DFT results

gadolinium-doped wurtzite GaN (8.33% of cation sites), (0001) film with εxx = εyy = 0% in the film plane, one Ga44Gd4N48 SQS supercell, all dipoles reversed together via the layered hexagonal structure
functional: DFT-LDA
remark: not checked against measurements
polarization switching barrier: 511.3 meV per formula unit
ΔE between final and initial polarization states, E_final − E_initial, with dopants kept on their original sites: 0.4 meV per formula unit

hexagonal Ag5 Ba1 (P6/mmm)
functional: PBEsol + Boltzmann transport
remark: the same calculation in r2SCAN missed its lab check
a-axis phonon-limited resistivity at 295 K: 37.0 micro-ohm cm
electrical resistivity due to phonon scattering at 295 K, current along c: 12.2 micro-ohm cm
ρph,avg at 295 K (average over directions): 22.1 micro-ohm cm

La-substituted ZrO2 in the tetragonal P42/nmc structure (6.25% of cation sites, filled layer by layer in adjacent planes normal to the polar phase's c axis) with charge-balancing vacancies on 1.56% of the O sublattice, fully relaxed Zr30La2O63 supercell
functional: hybrid DFT (HSE06)
remark: not checked against measurements
tr(ε∞)/3: 4.69

Cl atom transfer from adsorbed Al(C2H5)3Cl to the Al-terminated Al3Ta(110) surface, leaving Al(C2H5)3*
functional: r2SCAN+rVV10//rev-vdW-DF2
remark: this method puts whole depositions too far uphill
ΔrE for separately adsorbed species: -0.41 eV

Rh5 cluster on Ta(110), most favorable adsorption geometry found, cluster unreacted with the surface
functional: DFT (PBEsol)
remark: the same calculation in r2SCAN+rVV10 missed its lab check
average adatom–adatom binding energy per atom of the cluster, isolated-adatom reference (positive = attractive): 0.00 eV
dissociation energy for loss of one atom as an isolated adatom: 0.00 eV
formation energy per atom relative to the bulk metal: -0.73 eV
average energy per atom needed to remove all atoms of the cluster from the surface to vacuum as free atoms: 7.41 eV
E_3 + E_2 − EN (adsorbed clusters, N the total number of atoms): 0.15 eV

amorphous Ga2O3, O atom (bonded to 3 Ga; 2.90 Å from the defect) at an O vacancy (charge 0; the missing O was bonded to 3 Ga; nearest metals Ga at 1.6 Å, Ga at 1.6 Å, Ga at 1.9 Å, Ga at 3.4 Å and Ga at 3.5 Å)
functional: LAK on r2SCAN geometries
remark: such values missed their lab check; a learned potential made the glass
¹⁷O quadrupolar coupling constant C_Q: 5.88 MHz

amorphous Si3N4 with 4.3 NH2 and 4.3 NH per 100 Å² of surface, tricarbonyl(trimethylenemethane)ruthenium adsorbed on a full inhibitor layer of 1,2,4-triazole (bound by triazole + NH2* → C2H2N3* + NH3; 3.4 per nm²), less one molecule per cell,, surface cell area 1.16 nm²
functional: rev-vdW-DF2//r2SCAN+rVV10
remark: not checked against measurements; one patch of a glass that a learned potential made; the slab has a lower form
molecular adsorption energy (negative if bound): -0.70 eV

diamond-cubic Ge, Pt_Ge defect, uncharged defects, concentration 1×10^20 cm^-3
functional: HSE06 (partly with r2SCAN force constants) + T-matrix and Boltzmann transport
remark: the same calculation in r2SCAN missed its lab check; rough, as its electronic state depends on the k-points; rough, as an atom is too loosely held to be harmonic; the force constants are rough
κ_lat at 300 K with the defects modeled as pure mass disorder: 43.4 W/m-K
κ_lat at 300 K with the defect modeled as a pure force-constant perturbation: 20.4 W/m-K